| Compound | Method | Clamped-ion permittivity ε_∞ computed with the r2SCAN functional | expt. |
|---|---|---|---|
| monoclinic Ga2O3 | DFT (r2SCAN) | 3.77 | electronic permittivity = 3.6 (β) |